Ga3-coordinated S that takes the place of an N dangling-bond atom near the interface of Si$_3$N$_4$ deposited on polar-face GaN, 1.0 Å into the GaN from its (000$\bar{1}$) nitrogen-face interface with Si$_3$N$_4$ (interface 2) by HISS (remark: one site in one model; shallow levels aren't counted; the carrier is trapped on other atoms nearby) → most stable defect charge state with the Fermi energy at the valence-band maximum of GaN 1 e, stable charge q at the GaN conduction-band edge Fermi level position 0.00 e
an O vacancy near the interface of SiO2 on GaN(1-100), 4.5 Å into the amorphous SiO2 from interface 1, at a site bonded to 2 Si by DFT (r2SCAN) (remark: one site in one model; shallow levels aren't counted) → most stable defect charge state with the Fermi energy at the valence-band maximum of GaN 2 e, stable charge q at the GaN conduction-band edge Fermi level position 0.00 e